Computed values

Formula & System & Method & Remark & Net spin moment (charge state -1) [μB] & Shortest distance across the vacancy, Si-Si (charge state -1) [Å] & Largest Hirshfeld spin of one atom, on Si (charge state -1) [μB] \\
\hline
O vacancy near the SiO$_{2}$ interface on the polar faces of 4H-SiC (model 3) & 1.1 Å inside the amorphous SiO$_{2}$ layer from interface 1, which it forms with the Si face ((0001)) of 4H-SiC, at a site with 2 bonds to Si & HSE06 hybrid DFT & one site in one model & 1 & 3.07 & 0.32 \\